Computed values

We ran r2SCAN on an O atom (bonded to 4 In at 2.08 to 2.22 Å) in amorphous indium gallium zinc oxide with an atomic ratio of In:Ga:Zn = 10:1:1 (melt-quench model no. 5, without defects) (remark: such values missed their lab check; a learned potential made the glass) and found that its ¹⁷O quadrupole coupling constant (C_Q) is -1.75 MHz and its asymmetry parameter of the nuclear quadrupole interaction is 0.74. We ran r2SCAN on r2SCAN+rVV10 geometries on a surface O atom (bonded to Mo of the adsorbate; accepting an H bond from O; 1.6 Å above the adsorbate-free surface's top heavy atom) beside reacted MoF6 (split into F5MoO (with O from the slab, on Ga) and F (on Ga)) on hydroxylated β-Ga2O3(010) (5.8 terminal OH/nm², 5.8 bridging OH/nm²) (0.73 nm⁻² coverage) (remark: other products may be lower) and found that its net Bader charge of the oxygen atom in the ground state is -0.83 e and its q_Bader(O) with the core hole (hole charge included) is -0.55 e. We ran PBE0-D3(BJ)/SMD//B3LYP-D4 with no outer waters on the aqueous conversion of [Fe(C2H8N2)(OH)(H2O)3]⁺ (distorted octahedral, quintet, ligand bound by 2 amine N) to [Fe(C2H8N2)(OH)(H2O)2]⁺ (trigonal bipyramidal, quintet, ligand bound by 2 amine N) (balanced by liquid water; ligand, in any protonation state: ethylenediamine) (remark: not checked against measurements) and found that its standard free energy change ΔG° at 25 °C is -9.4 kJ/mol. When the reaction Co(acac)3* → Co(CH3C(O)CC(CH3)O)(acac)2* + H* on Co/Si-terminated CoSi2(110) (acac: acetylacetonate) is calculated with RPBE//rev-vdW-DF2 (remark: the reactant is unbound in this method, so this means little), the reaction barrier measured from the adsorbed reactant is 0.96 eV. When an O atom (bonded to 3 Hf at 2.02 to 2.07 Å; 2.3 Å from the defect's centre; 6.0 Å into the monoclinic HfO2 from the interface) at interstitial H (charge -1; 4.5 Å into the monoclinic HfO2 from the interface) in a stack of m-phase HfO2(001) on an amorphous SiO2 layer is calculated with r2SCAN ΔSCF on HSE06 geometries (remark: atoms' shifts narrowly missed their lab check; one small model of the interface), the ΔE_B(O 1s) relative to the average inside defect-free monoclinic HfO2 is -0.43 eV. We ran optB88-vdW//rev-vdW-DF2 on the reaction Hf(CH3NCH2)(N(CH3)2)2(Cp)* → Hf(N(CH3)2)2(Cp)* + CH3NCH2* on Si-terminated HfSi(210) (axes b < c < a) (remark: this method puts whole depositions too far uphill) and found that its Δ_rE for separately adsorbed species is -0.80 eV. When ZnSe (F-43m) with Br on 6.25% of the Se sites (1.4×10²¹ cm⁻³) (periodic array of neutral dopants, at the undoped r2SCAN lattice, no spin-orbit coupling) is calculated with TASK on r2SCAN geometries (remark: the same calculation in HSE06 missed its lab check), the calculated carrier-induced bandgap shift at matched electron density (undoped host, uniform neutralising background) is -0.075 eV. When the polar orthorhombic Pca21 phase of HfO2 codoped with nitrogen on 3.12% and hydrogen on 3.12% of the anion sites (stress: 0, cell: Hf32O60N2H2, polarization reversal path: lowest found without constraints, formula units switched: 32) is calculated with r2SCAN+rVV10 (remark: not checked against measurements), the ferroelectric switching energy barrier is 60.2 meV per formula unit. When the reaction ZnEt* → Zn* + Et* (further dissociation; following ZnEt2 → ZnEt* + Et*; the grafted Zn is bonded to three W of the surface) on unpassivated W(110) surface (surface supercell of 1.13 nm²) is calculated with rev-vdW-DF2//r2SCAN+rVV10 (remark: not checked against measurements; the saddle may be that of another motion), the energy barrier is 0.35 eV and the reverse barrier is 0.38 eV. We ran PBEsol on a cluster of 2 Nb atoms on graphene (most stable configuration found, no reaction with the surface) (remark: the same calculation in r2SCAN+rVV10 missed its lab check) and found that its energy gain per atom on clustering of isolated adatoms (positive if clustering is favourable) is 1.49 eV, its ΔE for detaching one adatom to infinite separation on the surface is 2.97 eV and its formation energy per atom with respect to bulk metal is 4.22 eV. We ran ωB97M-V without VV10//ωB97X-D3(BJ) on gaseous NbF5(PMe3) (name: pentafluoro(trimethylphosphine)niobium) and found that its molecular dipole moment is 6.04 D. When the etch step (*O)3Si(OCH3) + HF(g) + HF(g) → (*O)3SiF + CH3OH(g) + HF(g) (HF replacing OCH3, with a second HF as the proton's relay) on α-cristobalite SiO2(101) with 4.9 OCH3 per 100 Å² (in-plane cell area of 1.63 nm²) is calculated with r2SCAN+rVV10, the d(Si–F) of the new bond in the product is 1.58 Å. We ran r2SCAN molecular dynamics on a lattice Te atom given an initial recoil energy in antimony telluride (tetradymite-type host, struck atom bonded to 6 Sb, 140-atom supercell, 0 K, lattice from r2SCAN+rVV10, kick about 3° from [0001], 48° from a neighbour bond, straight-line path 2.4 Å from the Sb atom 2.1 Å ahead, one MD trajectory after a 10.9 eV recoil) and found that its E_pot(t = 78.72 fs) − E_pot(perfect crystal) is 5.54 eV, its E_pot(t = 115.95 fs) − E_pot(perfect crystal) is 6.13 eV, its E_pot(t = 175.71 fs) − E_pot(perfect crystal) is 8.56 eV, its E_pot(t = 265.71 fs) − E_pot(perfect crystal) is 8.29 eV and its E_pot(t = 393.21 fs) − E_pot(perfect crystal) is 7.90 eV. When the gas-phase dissociative ionization e⁻ + Ni(OH)(dmap) → Ni(dmap) + OH⁺ + 2 e⁻ (dmap: 1-dimethylamino-2-propoxo) is calculated with r2SCAN-D4//ωB97X-D3(BJ) (remark: not checked against measurements), the thermochemical threshold at 0 K is 17.33 eV. We ran DD-r2SCAN + one-dimensional multiphonon theory with HSE06 coupling on Ag on Zn's site next to a vacancy of O in wurtzite ZnO in P63mc (net spin 1 μB at charge 0 and 0 μB at charge -1) (remark: one charge is never the lowest (negative U); other routes probably dominate; such values missed their lab check badly, and real capture can be far faster) and found that its σ_p (direct multiphonon, 300 K, q = -1) is 4.6e-22 cm². When cleavage on the (110) plane of RuTi in Pm-3m (cut between atomic planes 2.17 Å apart, with Ru and Ti outermost on both sides) is calculated with PBEsol on rescaled r2SCAN geometries (remark: not checked against measurements), the relaxed work of separation W_sep in the 1×1 surface cell (both surfaces combined) is 5.71 J/m2, the unrelaxed cleavage energy (total for both faces) is 5.98 J/m2 and the maximum traction under rigid separation (estimated at the r2SCAN peak-traction opening) is 36.8 GPa. We ran ωB97M-V/SMD//B3LYP-D4 on the fourth intermediate in the aqueous cleavage of the Si-O bond of SiF3-OZr(OH)3 (a cluster model of a silicate of Zr) by water (3 further explicit waters, in pure water, associative path; at this point: adduct) and found that its WBI of the Si–O bond to the leaving group is 0.43, its net atomic charge of the silicon centre from intrinsic atomic orbitals is 1.94 e and its intrinsic atomic orbital (IAO) charge of the departing oxygen is -0.82 e. We ran HSE06 on Mg on Si's site next to Mg on Si's site in 4H-SiC in P63mc (on the hexagonal site of Si and the quasi-cubic site of Si, net spin 2 μB at charge 0 and 3 μB at charge -1, in a metastable form at charge -1) (remark: the spin is unsure; may be a broken-symmetry spin state; such values missed their lab check) and found that its lattice relaxation energy in charge state 0, starting from the relaxed structure of charge state -1 is 0.29 eV, its mean number of phonons emitted (Huang–Rhys factor) on relaxing in charge state 0 from the charge -1 geometry is 4.1, its ħΩ (charge 0, 0/-1 configuration coordinate) is 59 meV, its lattice relaxation energy in charge state -1, starting from the relaxed structure of charge state 0 is 0.31 eV, its mean number of phonons emitted (Huang–Rhys factor) on relaxing in charge state -1 from the charge 0 geometry is 4.2 and its ħΩ (charge -1, 0/-1 configuration coordinate) is 63 meV. When an isolated Hf atom adsorbed at the B-type ledge of Ir(111) (triangular microfacet geometry) is calculated with transition-state theory on r2SCAN+rVV10 (remark: this method missed its lab check on barriers; the program warned about an electronic state; the prefactor is assumed, and may be tenfold off), the exchange-mediated step-descent rate per path, 25 °C is 11 s⁻¹, the exchange-mediated step-descent rate per path, 100 °C is 2100 s⁻¹, the exchange-mediated step-descent rate per path, 250 °C is 780000 s⁻¹ and the exchange-mediated step-descent rate per path, 400 °C is 2.1e+07 s⁻¹. When the dissociation of adsorbed MoF6 into adsorbed MoF5 and F on Si-precovered Mo(321) (5.4 Si atoms per nm²) (A = 1.11 nm²) is calculated with harmonic transition-state theory on RPBE//rev-vdW-DF2 (remark: may be too fast, as any rise to the separated fragments isn't counted; further bonds break past the saddle), the log10(k_f/s⁻¹) at 200 °C is 6.9, the log10(k_f/s⁻¹) at 300 °C is 7.9, the log10(k_f/s⁻¹) at 400 °C is 8.6 and the log10 of the reactive sticking coefficient at 300 °C is 0.0. We ran PBEsol on r2SCAN geometries on one impact of a neutral 50 eV Ar atom on bare Si(100)-p(2×2) surface with asymmetric dimers (incident at 30° from the normal, on a line that passes 0.69 Å from Si at the top and 1.27 Å from Si 1.4 Å below the top, slab at 0 K, at the moment of the greatest force on the projectile) (remark: not checked against measurements; one trajectory, not a mean) and found that its potential energy U, with U = 0 for the slab at rest and the projectile infinitely far away is 16.41 eV. We ran r2SCAN on an ordered substitutional alloy with Rh occupying 1/16 of the Ru sites in ruthenium in P63/mmc, No. 194 (P-6m2 Ru15Rh cell, zero net charge, [0001] tensile loading, transverse and shear stresses relaxed) and found that its elastic strain energy per atom under a tensile strain of 10.9% is 228.4 meV/atom, its elastic strain energy per atom under a tensile strain of 12.5% is 279.9 meV/atom and its elastic strain energy per atom under a tensile strain of 15% is 359.1 meV/atom. When an O atom (of a hydroxyl; neighbours In at 2.10 Å (which has 6 O), In at 2.14 Å (5 O); H at 0.995 Å; 1.0 Å from the defect) at interstitial H (charge +1; as a hydroxyl; nearest metals Zn at 2.6 Å, In at 2.6 Å, Ga at 2.6 Å, In at 2.7 Å and Zn at 2.8 Å) in InGaZnO4 (amorphous) (broadening of 1 eV, energy axis shifted so the ZnO peak matches experiment) is calculated with r2SCAN with half a core hole (remark: such values missed their lab check; a learned potential made the glass; includes a lasting rearrangement of the glass), the O K-edge XANES onset energy at σ = 0.25 Mb is 532.67 eV, the normalized first moment of the O K-edge XAS spectrum over 528–548 eV is 540.17 eV, the O K-edge XAS peak position (1st of 2 peaks) is 534.2 eV and the hν at the 2nd of 2 O K-edge absorption maxima is 540.6 eV. We ran r2SCAN-D4//ωB97X-D3(BJ) on the gas-phase dissociative ionization e⁻ + TiPh(OMe)3 → Ti(OMe)3 + Ph⁺ + 2 e⁻ (remark: not checked against measurements) and found that its thermochemical threshold at 0 K is 11.09 eV.